Calculated properties

Q: What does r2SCAN give for Mn3FeGe3 (C2/m)?
A: The volumetric mass density is 6.84 g/cm3, the energy above the convex hull of competing phases is 73 meV atom⁻¹, the cohesive energy of the solid is 3.80 eV/atom and the D(E_F) is 0.41 per eV per atom.

Experimentally, TeSeO4 (Cc) has a density of 4.927 g/cm³ (X-ray diffraction).
Task: estimate the r2SCAN result for TeSeO4 (Ima2).
Answer: volumetric mass density 4.76 g/cm3, energy above the convex hull of competing phases -11 meV atom⁻¹ and cohesive energy of the solid 3.59 eV/atom

Task: estimate the r2SCAN result for MnGa4 (Im-3m).
Answer: volumetric mass density 6.42 g/cm3, energy above the convex hull of competing phases -36 meV atom⁻¹, cohesive energy of the solid 3.06 eV/atom and D(E_F) 0.22 per eV per atom

Task: estimate the r2SCAN+U result for SrMnSi2O6 (I4/m).
Answer: volumetric mass density 3.72 g/cm3

Q: What does r2SCAN give for Ta4CoN2 (Cmcm)?
A: The volumetric mass density is 14.97 g/cm3, the energy above the convex hull of competing phases is 96 meV atom⁻¹, the cohesive energy of the solid is 7.40 eV/atom and the D(E_F) is 0.41 per eV per atom.

Q: What does r2SCAN+rVV10 give for ordered Sb2Se1.5S1.5 (P21/m)?
A: The volumetric mass density is 5.16 g/cm3, the energy above the convex hull of competing phases is 1 meV atom⁻¹ and the cohesive energy of the solid is 3.15 eV/atom.

Q: What does r2SCAN give for WCu3 (P-1)?
A: The volumetric mass density is 12.31 g/cm3, the energy above the convex hull of competing phases is 75 meV atom⁻¹, the cohesive energy of the solid is 4.84 eV/atom and the D(E_F) is 0.35 per eV per atom.

Q: What does r2SCAN give for BaAuGaSe3 (P4/n)?
A: The volumetric mass density is 6.46 g/cm3, the energy above the convex hull of competing phases is 20 meV atom⁻¹ and the cohesive energy of the solid is 3.80 eV/atom.

Q: What does r2SCAN+rVV10 give for PdCr2Se4 (P-1)?
A: The volumetric mass density is 6.33 g/cm3, the cohesive energy of the solid is 3.91 eV/atom and the D(E_F) is 0.105 per eV per atom.

Q: What does r2SCAN give for MnCoGe2 (P21/m)?
A: The volumetric mass density is 6.88 g/cm3, the energy above the convex hull of competing phases is 66 meV atom⁻¹, the cohesive energy of the solid is 4.04 eV/atom and the D(E_F) is 0.18 per eV per atom.

Task: estimate the r2SCAN result for CsFeSiO4 (Imm2).
Answer: volumetric mass density 3.87 g/cm3, energy above the convex hull of competing phases -35 meV atom⁻¹ and cohesive energy of the solid 5.46 eV/atom

Q: What does r2SCAN+rVV10 give for ZrMo2O7 (Pnna)?
A: The volumetric mass density is 5.54 g/cm3, the energy above the convex hull of competing phases is 73 meV atom⁻¹, the cohesive energy of the solid is 6.35 eV/atom and the D(E_F) is 0.23 per eV per atom.

Task: estimate the r2SCAN result for CuSiO (P2221).
Answer: volumetric mass density 4.58 g/cm3, energy above the convex hull of competing phases 564 meV atom⁻¹, cohesive energy of the solid 4.78 eV/atom and D(E_F) 0.16 per eV per atom

Q: What does r2SCAN give for ZrRu2O6 (Pmn21)?
A: The volumetric mass density is 6.38 g/cm3, the energy above the convex hull of competing phases is 49 meV atom⁻¹, the cohesive energy of the solid is 5.92 eV/atom and the D(E_F) is 0.25 per eV per atom.

Q: What does r2SCAN give for La2PtO5 (P42/m)?
A: The volumetric mass density is 7.41 g/cm3, the energy above the convex hull of competing phases is 46 meV atom⁻¹ and the cohesive energy of the solid is 6.04 eV/atom.

Q: What does r2SCAN give for Mg3MnO4 (R-3m)?
A: The volumetric mass density is 4.12 g/cm3, the energy above the convex hull of competing phases is 22 meV atom⁻¹ and the cohesive energy of the solid is 5.15 eV/atom.

Task: estimate the r2SCAN result for Mo5Si2 (Pm).
Answer: volumetric mass density 8.73 g/cm3, energy above the convex hull of competing phases 42 meV atom⁻¹, cohesive energy of the solid 5.66 eV/atom and D(E_F) 0.46 per eV per atom

Task: estimate the r2SCAN result for Li2Fe3ScTe6 (P-31m).
Answer: volumetric mass density 5.83 g/cm3, energy above the convex hull of competing phases 129 meV atom⁻¹, cohesive energy of the solid 3.45 eV/atom and D(E_F) 0.58 per eV per atom

Task: estimate the r2SCAN+rVV10 result for V2Au3P3 (C2/m).
Answer: volumetric mass density 10.80 g/cm3, energy above the convex hull of competing phases 81 meV atom⁻¹, cohesive energy of the solid 4.41 eV/atom and D(E_F) 0.26 per eV per atom

Task: estimate the r2SCAN result for BaCrMoTe4 (Pmma).
Answer: volumetric mass density 5.56 g/cm3, energy above the convex hull of competing phases 161 meV atom⁻¹ and cohesive energy of the solid 3.61 eV/atom

In experiments on BiNbO4 (phase not stated), the density is 7.297 g/cm³ (from XRD lattice parameters).
Q: What does r2SCAN give for BiNbO4 (C2221)?
A: The volumetric mass density is 5.62 g/cm3, the energy above the convex hull of competing phases is 141 meV atom⁻¹ and the cohesive energy of the solid is 5.51 eV/atom.

Task: estimate the r2SCAN result for VWCr2 (F-43m).
Answer: volumetric mass density 10.50 g/cm3, energy above the convex hull of competing phases 141 meV atom⁻¹, cohesive energy of the solid 4.80 eV/atom and D(E_F) 0.78 per eV per atom

Task: estimate the r2SCAN result for Cs2Au2Sn (Fdd2).
Answer: volumetric mass density 6.90 g/cm3, energy above the convex hull of competing phases -19 meV atom⁻¹ and cohesive energy of the solid 2.70 eV/atom

Q: What does r2SCAN give for SrScO (P4/nmm)?
A: The volumetric mass density is 4.04 g/cm3, the energy above the convex hull of competing phases is 208 meV atom⁻¹, the cohesive energy of the solid is 4.82 eV/atom and the D(E_F) is 0.67 per eV per atom.

Q: What does r2SCAN give for Bi2UO6 (Immm)?
A: The volumetric mass density is 10.17 g/cm3, the energy above the convex hull of competing phases is 51 meV atom⁻¹ and the cohesive energy of the solid is 5.19 eV/atom.

Q: What does r2SCAN+U+rVV10 give for CaInO(AsO4) (P-1)?
A: The volumetric mass density is 4.76 g/cm3.

Task: estimate the r2SCAN result for Ag3VO4 (Pmn21).
Answer: volumetric mass density 6.07 g/cm3 and energy above the convex hull of competing phases 35 meV atom⁻¹

Task: estimate the r2SCAN+rVV10 result for CrIr2O7 (C2/c).
Answer: volumetric mass density 8.99 g/cm3, energy above the convex hull of competing phases 57 meV atom⁻¹, cohesive energy of the solid 5.12 eV/atom and D(E_F) 0.37 per eV per atom

Task: estimate the r2SCAN+rVV10 result for CuMgMnPtSe4 (P-3m1).
Answer: volumetric mass density 6.99 g/cm3, energy above the convex hull of competing phases 70 meV atom⁻¹, cohesive energy of the solid 3.99 eV/atom and D(E_F) 0.21 per eV per atom

Q: What does r2SCAN give for Sn7Ge3 (I4/mmm)?
A: The volumetric mass density is 6.77 g/cm3, the energy above the convex hull of competing phases is 231 meV atom⁻¹, the cohesive energy of the solid is 3.22 eV/atom and the D(E_F) is 0.50 per eV per atom.

Task: estimate the r2SCAN result for Sr2Mn2P2NH (Cmcm).
Answer: volumetric mass density 4.08 g/cm3, energy above the convex hull of competing phases 103 meV atom⁻¹ and cohesive energy of the solid 3.85 eV/atom

Task: estimate the r2SCAN result for Zn4O2NF (I-4).
Answer: volumetric mass density 5.46 g/cm3, energy above the convex hull of competing phases 32 meV atom⁻¹ and cohesive energy of the solid 3.45 eV/atom